We ran HSE06 on r2SCAN geometries on an In atom (bonded to 5 O; 2.27 Å from the defect) at an O vacancy (charge +2; the missing O was bonded to 3 In and 1 Zn; nearest metals Zn at 1.7 Å, In at 2.2 Å, In at 2.3 Å, Ga at 3.1 Å and Ga at 3.3 Å) in a-InGaZnO4 (remark: such values missed their lab check, which had only other elements; a learned potential made the glass; includes a lasting rearrangement of the glass) and found that its ¹¹⁵In quadrupole coupling C_Q (eQV_zz/h) is 230 MHz.